Simulation summary

free-standing HfO2 slab (parent phase: antipolar orthorhombic Pbca, orientation: (001), cation layers: 6), clean film indexed on a 10.0 × 5.2 × 5.0 Å cell, 1 Si_Hf per 52 Å² surface supercell, dopants in the outer cation layer by PBEsol on r2SCAN+rVV10 geometries (remark: not checked against measurements) => solution energy (taking up α-cristobalite and giving off monoclinic HfO2) -0.349 eV per Si, change on doping in the vacuum-level step (face near the dopants minus far face) -1.23 eV
Au_Pd substitutional defect in amorphous Pd80Si20, unweighted average over sites by PBEsol on r2SCAN geometries (remark: not checked against measurements; a learned potential made the glass; sites were chosen for an easy hop of the host's atom) => binding energy to a neighbouring Pd vacancy (positive if they attract) 0.04 eV, barrier to hop into a neighbouring Pd vacancy 0.21 eV
amorphous Ga-Zn-O with Ga:Zn = 1:2, O atom (bonded to 1 Ga and 3 Zn; 3.66 Å from the defect) at interstitial H (charge +1; as a hydroxyl; nearest metals Zn at 2.2 Å, Ga at 2.5 Å, Zn at 2.5 Å, Zn at 2.9 Å and Ga at 3.0 Å) by LAK on r2SCAN geometries (remark: such values missed their lab check; a learned potential made the glass; the sign means little, as η is near 1) => quadrupole coupling C_Q of ¹⁷O 3.51 MHz
bare α-Al2O3(0001), surface Al atom (bonded to 3 O, and to Cl of the adsorbate; 0.3 Å above the adsorbate-free surface's top heavy atom) beside intact adsorbed SiH3Cl, coverage 0.73 per nm² by HSE06 ΔSCF on r2SCAN+rVV10 geometries (remark: its lab check passed, but had no case like this; partly dissociated, with a bond stretched by over 18%; at best metastable, as a reacted form is lower; a bond of the surface opens) => core-level Al 2p3/2 binding-energy shift (relative to the substrate's own line) -0.24 eV
ScCl3(ad) → ScCl2(ad) + Cl(ad) on Al/Sc-terminated Al3Sc(111) precovered with CH3CH(CH2)CH3 at 3.4 × 10¹⁴ cm⁻², surface cell area 1.16 nm² by harmonic transition-state theory on rev-vdW-DF2 (remark: this method missed its lab check on clean surfaces' barriers; the saddle has no imaginary mode on a rigid slab; the layer rearranges into a higher form than its reference, and a lower one may exist; may be too fast, as any rise to the separated fragments isn't counted) => log10 of the reaction probability per collision from the gas (300 °C, if the layer doesn't block it) 0.0
amorphous oxide with a metal composition of In:Ga:Zn = 10:1:1, In atom (bonded to 5 O; 3.97 Å from the defect) at an O vacancy holding two H (charge +2; as one H on metal and a hydroxyl; the missing O was bonded to 2 In and 1 Ga; nearest metals Ga at 1.8 Å, In at 2.0 Å, In at 2.3 Å, In at 3.2 Å and In at 3.5 Å) by HSE06 on r2SCAN geometries (remark: such values missed their lab check, which had only other elements; a learned potential made the glass; the sign means little, as η is near 1) => quadrupole coupling C_Q of ¹¹⁵In 269 MHz
amorphous oxide with a metal composition of In:Ga:Zn = 1:3:6, O atom (bonded to 1 Ga and 3 Zn; to 1 Ga and 2 Zn without the defect; 3.46 Å from the defect) at interstitial H (charge -1; as a hydroxyl; nearest metals Zn at 2.6 Å, Zn at 2.7 Å, Zn at 2.9 Å, Ga at 3.0 Å and In at 3.2 Å) by DFT (r2SCAN) (remark: such values missed their lab check; a learned potential made the glass; it may ionize in a larger cell; metals trap two of the electrons, and in HSE06 such forms are almost never as stable as charge +1) => quadrupole coupling C_Q of ¹⁷O 3.73 MHz, field-gradient asymmetry η 0.49
cubic yttria (No. 206), Al-O pair (Al_Y–O_i), charge -2, on the Y site with 6 O at 2.25 to 2.33 Å, atom: Al with 4 O at 1.75 to 1.83 Å, part of the defect by HSE06 ΔSCF on r2SCAN geometries (remark: such values missed their lab check, which had only other elements) => core-level Al 2p binding-energy shift (relative to Al on Y's site at charge 0) -0.90 eV
wurtzite gallium(III) nitride (No. 186), Sc-N pair (Sc_Ga–N_i), charge +1, spin 1, about Cs symmetry, nucleus: Ga with 4 N at 1.90 to 1.93 Å, 1.93 Å from the atom with the most spin by hybrid DFT (HSE06) => quadrupole coupling eQVzz/h of ⁶⁹Ga 42.2 MHz, field-gradient asymmetry η 0.21, net spin on the atom (in its Voronoi cell) 0.039 electrons, net s spin on the atom (in its PAW sphere) 0.005 electrons, net p spin on the atom (in its PAW sphere) 0.032 electrons, net d spin on the atom (in its PAW sphere) 0.014 electrons
Ge(100)-2×1 with the dangling bond of every dimer atom saturated by one Cl, etch step (*Ge)GeCl3 + HF(g) → *GeH + GeCl3F(g) (HF breaking the last Ge-Ge back bond; once the site has reacted with 2 Cl2), 1.28 nm² surface cell by HSE06-D3(BJ)//r2SCAN+rVV10 (remark: not checked against measurements; includes the strain of a crowded layer; may include the relief of strain in an etched pit) => reaction energy (from the separated reactants to the separated products) -1.14 eV
the gas-phase abstraction Al(CH3)2Cl + CH3 → Al(CH3)2 + CH3Cl by transition-state theory with Eckart tunneling on ωB97M-V//ωB97X-D3(BJ) => log10 of the rate constant in cm³ molecule⁻¹ s⁻¹ (200 °C, high-pressure limit) -31.1
protolytic elimination of HCl from Ni(CH3O)Cl + CH3OH to form Ni(CH3O)2 in the gas phase by collision-limit rate theory on ωB97M-V//ωB97X-D3(BJ) (remark: this method missed its lab check on rates; no saddle was found, and the real rate may be far lower) => log10 of an upper bound on the reaction probability per collision (100 °C, high-pressure limit) -11.5, log10 of an upper bound on the reaction probability per collision (200 °C, high-pressure limit) -9.4, log10 of an upper bound on the reaction probability per collision (300 °C, high-pressure limit) -8.1, log10 of an upper bound on the reaction probability per collision (400 °C, high-pressure limit) -7.1